Simulation summary

1. In$_3$AuO$_6$ [P$\bar{1}$, No. 2], for T = 600 K: r2SCAN meta-GGA median free path (heat carriers) 20 nm, median speed (heat carriers) 2.9 km/s, median lifetime (heat carriers) 5.6 ps
2. BeCd$_4$S$_5$ [I$\bar{4}$, No. 82], for T = 300 K: r2SCAN meta-GGA median free path (heat carriers) 190 nm, median speed (heat carriers) 2.5 km/s, median lifetime (heat carriers) 62 ps
3. Al$_4$SrS$_7$ [Pmn2$_1$, No. 31], for T = 600 K: r2SCAN meta-GGA median free path (heat carriers) 1.1 nm, median speed (heat carriers) 1.6 km/s, median lifetime (heat carriers) 0.79 ps
4. double perovskite Ba$_2$NaIO$_6$, for T = 600 K: r2SCAN meta-GGA median free path (heat carriers) 9.0 nm, median speed (heat carriers) 2.6 km/s, median lifetime (heat carriers) 4.1 ps
5. MoSeS [P-3m1], at 600 K: r2SCAN+rVV10 median free path (heat carriers) 61 nm, median speed (heat carriers) 3.2 km/s, median lifetime (heat carriers) 14 ps
6. IrPS [P2$_1$3, No. 198], for T = 600 K: r2SCAN meta-GGA median free path (heat carriers) 110 nm, median speed (heat carriers) 3.4 km/s, median lifetime (heat carriers) 29 ps
7. SnCoTeO$_6$ [P$\bar{3}$1c, No. 163], for T = 600 K: r2SCAN+U median free path (heat carriers) 18 nm, median speed (heat carriers) 3.0 km/s, median lifetime (heat carriers) 4.9 ps
8. perovskite gadolinium orthogallate, for T = 600 K: r2SCAN meta-GGA median free path (heat carriers) 23 nm, median speed (heat carriers) 2.9 km/s, median lifetime (heat carriers) 6.4 ps
9. scheelite-type lanthanum arsenate, for T = 600 K: r2SCAN meta-GGA median free path (heat carriers) 14 nm, median speed (heat carriers) 2.8 km/s, median lifetime (heat carriers) 3.8 ps
10. NiCu$_4$Si$_2$S$_7$ [P1, No. 1], for T = 300 K: r2SCAN meta-GGA median free path (heat carriers) 160 nm, median speed (heat carriers) 3.3 km/s, median lifetime (heat carriers) 43 ps
11. wurtzite GaP [P63mc], at 600 K: r2SCAN meta-GGA median free path (heat carriers) 400 nm, median speed (heat carriers) 3.2 km/s, median lifetime (heat carriers) 120 ps
12. perovskite dysprosium manganite, for T = 600 K: r2SCAN+U median free path (heat carriers) 13 nm, median speed (heat carriers) 2.7 km/s, median lifetime (heat carriers) 4.1 ps
13. tetragonal Nb$_5$Ge$_3$, for T = 300 K: r2SCAN meta-GGA median free path (heat carriers) 29 nm, median speed (heat carriers) 2.9 km/s, median lifetime (heat carriers) 12 ps
14. KCa$_{12}$Si$_4$O$_{26}$S$_2$F [R$\bar{3}$m, No. 166], for T = 300 K: r2SCAN meta-GGA median free path (heat carriers) 16 nm, median speed (heat carriers) 3.3 km/s, median lifetime (heat carriers) 4.8 ps
15. CdI2 [P-3m1], at 300 K: r2SCAN+rVV10 median free path (heat carriers) 11 nm, median speed (heat carriers) 1.4 km/s, median lifetime (heat carriers) 7.0 ps
16. CdMgSeS [R3m, No. 160], for T = 300 K: r2SCAN+rVV10 median free path (heat carriers) 27 nm, median speed (heat carriers) 2.3 km/s, median lifetime (heat carriers) 16 ps